Y-Pd-Zn-Al compound Y4PdZn2Al in R-3m, #166, (10-10) face, 5.7 Å film | HSEsol | work function: 3.23 eV
TiIr2 in Cmmm, (010) surface, 11.8 Å film | SCAN+rVV10 | work function: 5.27 eV
Sc4AsSe4(110) surface in I4/m, #87, 12.0 Å film | LDA | work function: 4.14 eV
Mg-Y-Sc compound MgY2Sc in P4/mmm, #123, (110) face, 12.4 Å film | optPBE-vdW | work function: 3.25 eV
Sr-Au-Bi compound Sr2Au2Bi in Cmmm, #65, (110) face, 13.5 Å film | r2SCAN+SOC (remark: doubtful) | work function: 2.61 eV
Fe-Co-Pd compound FeCo3Pd3 in Imm2, #44, (010) face, 5.3 Å film | HSE06 (remark: doubtful: the run may have ended in a false, metastable or unconverged electronic or spin state) | work function: 4.36 eV
Mo-Ir-Al compound MoIrAl in Imma, #74, (001) face, 11.2 Å film | r2SCAN+SOC | work function: 5.03 eV
Cu3Au-type Pt3In(111) surface, 11.5 Å film | TM | work function: 4.89 eV
Ir-Co-Ag-Al compound IrCo2AgAl4 in R-3m, #166, (11-20) face, 8.4 Å film | HSE06 | work function: 4.88 eV
Hf2RuAu6 in C2/m, (001) surface, 12.4 Å film | r2SCAN+SOC | work function: 4.65 eV
Hf-Rh-Cu compound Hf3RhCu2, (110) thin film, about 9 Å thick ({110} on the underlying cubic axes), with Ag for the outermost Cu | rev-vdW-DF2 | work function: 4.42 eV
vanadium tantalum oxide VTaO4 in P2_1/c, #14, (010) face, 9.4 Å film | PBEsol | work function: 5.29 eV
Ca-La-Zn compound Ca2LaZn3 in P4/mmm, #123, (101) face, 10.3 Å film | WC | work function: 2.14 eV
titanium zinc antimonide Ti8ZnSb2 in C2/m, #12, (001) face, 12.7 Å film | r2SCAN | work function: 3.73 eV
Ag-In compound AgIn5, (010) thin film, about 13 Å thick, with Pb for the outermost In | MS0 | work function: 3.69 eV
Ba-Ca-Zn compound BaCa4Zn in P4/mmm, #123, (110) face, 10.8 Å film | PBEsol | work function: 2.71 eV
Ca-Ir-In compound Ca2Ir2In in P4/mbm, #127, (100) face, 6.9 Å film | r2SCAN+SOC | work function: 2.93 eV
Sc-Co-Ga compound Sc2CoGa in Fm-3m, #225, (110) face, 6.8 Å film | SOGGA (remark: not the ground state) | work function: 3.75 eV
Ba-Rh-Pt-In compound BaRhPtIn2 in P4/nmm, #129, (100) face, 7.0 Å film | PBEsol | work function: 3.65 eV
Sc6RhAs2 in P-62m, (10-10) surface, 6.3 Å film | r2SCAN+SOC | work function: 3.11 eV
zirconium iridium phosphide Zr2IrP in P2_1/m, #11, (010) face, 3.8 Å film | LDA | work function: 3.45 eV
W-Ni-Cu compound WNi2Cu in P4/mmm, #123, (110) face, 5.6 Å film | r2SCAN+rVV10 | work function: 4.77 eV
RhCu4Zn5 in P4/mmm, (101) surface, 11.6 Å film | HSEsol | work function: 4.30 eV
yttrium copper arsenide Y2CuAs2, (11-20) thin film, about 8 Å thick (on the ordered crystal's own axes) | r2SCAN | work function: 3.67 eV